DFT (r2SCAN) predicts that HfAsN3 (Pmn21) has a magnetic moment of 0.00 μ_B/atom.

r²SCAN+rVV10 predicts that Au2SbI (P-3m1) has a magnetic moment of 0.00 μ_B/atom.